crystal  space group  system  method  remark  result
IrCo$_6$Pt  #187  -  DFT (PBEsol)  -  DOS near E$_F$ (about ±0.2 eV) 1.056 states/eV per atom; DOS spin polarization near E$_F$ -13.28 %; largest single-site spin moment (m$_{max}$) 1.629 Bohr magnetons; magneto-crystalline anisotropy energy per atom (positive values indicate an easy axis) 0.487 meV/atom; K$_u$ 6.786 MJ/m³; orbital magnetic moment of the most magnetic element 0.082 Bohr magnetons
Ta4Ti5  I4/mmm  -  SG4  -  DOS near E$_F$ (about ±0.2 eV) 1.891 states/eV per atom
BaAl  #2  -  DFT (PBEsol)  -  DOS near E$_F$ (about ±0.2 eV) 0.661 states/eV per atom; shear modulus (VRH average) 13.42 GPa; isotropic Young's modulus in the Voigt–Reuss–Hill (VRH) scheme 34.17 GPa; Poisson's ratio (Voigt–Reuss–Hill average) 0.273; polycrystalline longitudinal sound velocity 3.268 km s⁻¹; aggregate shear-wave velocity V$_S$ 1.825 km s⁻¹
Cu$_6$InSn  #187  -  r2SCAN meta-GGA  -  DOS near E$_F$ (about ±0.2 eV) 0.295 states/eV per atom
CdZnSe2  Amm2  -  DFT (PBEsol)  -  DOS near E$_F$ (about ±0.2 eV) 0.148 states/eV per atom
TiZn$_2$Al$_5$  #12  -  HSEsol  -  DOS near E$_F$ (about ±0.2 eV) 0.241 states/eV per atom
AgCu$_2$Ru$_5$  #8  -  SOGGA  -  DOS near E$_F$ (about ±0.2 eV) 0.947 states/eV per atom
Rh8Ag  I4/mmm  on the lattice of Pt8Ag  DFT (PBEsol)  -  DOS near E$_F$ (about ±0.2 eV) 1.609 states/eV per atom
USiS  #129  -  LDA (VWN)  -  DOS near E$_F$ (about ±0.2 eV) 1.681 states/eV per atom; DOS spin polarization near E$_F$ 52.51 %; largest single-site spin moment (m$_{max}$) 1.307 Bohr magnetons
Ga$_3$Al$_2$N$_2$Sb$_3$  #8  -  TASK  -  DOS near E$_F$ (about ±0.2 eV) 0.062 states/eV per atom
NiAg$_2$  #12  at 16 GPa  WC  -  DOS near E$_F$ (about ±0.2 eV) 0.684 states/eV per atom; DOS spin polarization near E$_F$ -12.91 %; largest single-site spin moment (m$_{max}$) 0.115 Bohr magnetons
Ti$_2$Ag$_3$  #129  -  DFT (PBEsol)  -  DOS near E$_F$ (about ±0.2 eV) 0.527 states/eV per atom; DOS spin polarization near E$_F$ 5.90 %; largest single-site spin moment (m$_{max}$) 0.411 Bohr magnetons; relative energy E$_{rel}$ (reference: I4/mmm structure) -82.40 meV/atom
NbSnPtSe$_6$  #146  -  HSE06 hybrid DFT  -  DOS near E$_F$ (about ±0.2 eV) 0.292 states/eV per atom
TaVPd$_4$Ni$_2$  #21  -  r2SCAN meta-GGA  -  DOS near E$_F$ (about ±0.2 eV) 0.503 states/eV per atom; DOS spin polarization near E$_F$ 31.67 %; largest single-site spin moment (m$_{max}$) 1.372 Bohr magnetons
Ta$_5$Cr$_4$Ni  #123  -  r2SCAN meta-GGA  -  DOS near E$_F$ (about ±0.2 eV) 0.940 states/eV per atom
MnPt$_2$Co$_3$  #12  +1.5% uniaxial strain along [010]  r2SCAN meta-GGA  -  DOS near E$_F$ (about ±0.2 eV) 0.684 states/eV per atom; DOS spin polarization near E$_F$ -55.01 %; largest single-site spin moment (m$_{max}$) 3.822 Bohr magnetons
CaSi2  I41/amd  -  HISS  -  DOS near E$_F$ (about ±0.2 eV) 0.208 states/eV per atom
V$_4$Fe$_5$Ge  #123  -  DFT (PBEsol)  -  DOS near E$_F$ (about ±0.2 eV) 1.142 states/eV per atom; DOS spin polarization near E$_F$ 62.55 %; largest single-site spin moment (m$_{max}$) 0.969 Bohr magnetons
Mn$_5$CuGe$_2$  #38  -3% uniaxial strain along [010], other dimensions held  r2SCAN meta-GGA  -  DOS near E$_F$ (about ±0.2 eV) 0.622 states/eV per atom; DOS spin polarization near E$_F$ -28.61 %; largest single-site spin moment (m$_{max}$) 3.338 Bohr magnetons; total energy per atom referenced to zero strain 24.37 meV/atom; axial stress under uniaxial loading (tensile positive) -8.147 GPa
LaCoH$_5$  #71  at 2 GPa  DFT (PBEsol)  -  DOS near E$_F$ (about ±0.2 eV) 0.110 states/eV per atom
UCuP2  I4/mmm  +3% biaxial strain in the (001) plane  PBEsol+SOC  doubtful  DOS near E$_F$ (about ±0.2 eV) 1.428 states/eV per atom; largest single-site spin moment (m$_{max}$) 0.803 Bohr magnetons; highest atom-resolved orbital moment m$_L$ in absolute value 1.106 Bohr magnetons
W$_3$Mo$_3$Ni$_2$  #99  +1.5% shear strain between [001] and [110]  DFT (PBEsol)  -  DOS near E$_F$ (about ±0.2 eV) 0.807 states/eV per atom; total energy per atom referenced to zero strain 1.545 meV/atom; τ$_{shear}$ 2.308 GPa
Ti$_2$Te$_3$  #148  +3% biaxial strain in the (10-10) plane, other dimensions held  DFT-LDA  -  DOS near E$_F$ (about ±0.2 eV) 0.872 states/eV per atom
IrCo$_5$Ag$_2$  #38  +0.5% uniaxial strain along [001]  HSE06 hybrid DFT  doubtful: the run may have ended in a false, metastable or unconverged electronic or spin state  DOS near E$_F$ (about ±0.2 eV) 0.318 states/eV per atom; DOS spin polarization near E$_F$ -43.32 %; largest single-site spin moment (m$_{max}$) 2.256 Bohr magnetons